Simulation summary

Within DFT (r2SCAN), ZnCuCaGe2 (I-4m2) is found to have an electric field gradient V_zz at Ca of 0.52 ×10²¹ V/m², a Ca quadrupolar asymmetry parameter η_Q of 0.00, a magnitude of e²qQ/h at the Ca site of 0.518 MHz, a highest nuclear quadrupole resonance frequency of calcium of 0.111 MHz, an electric field gradient V_zz at Cu of -1.41 ×10²¹ V/m² and a Cu quadrupolar asymmetry parameter η_Q of 0.00.
Cu3PdCa2Ge4 (P-4m2) was studied in DFT (r2SCAN), where its average Bader volume of Ca equals 13.7 Å3, its average Bader volume of Pd equals 20.4 Å3, its average Bader volume of Cu equals 15.8 Å3 and its average Bader volume of Ge equals 20.3 Å3.